PET-MAD-S 1.6 (machine-learned potential) run on Sc2Pt3Si2 (010) (space group Pbam, No. 55), film thickness 4.4 Å finished: surface energy γ = 1.82 J/m²
DFT (PBEsol) run on M'-YTaO4 (space group P2/c), (010) surface, 5.5 Å film (remark: doubtful: it includes the strain energy of another functional's geometry) finished: surface energy γ = 0.77 J/m²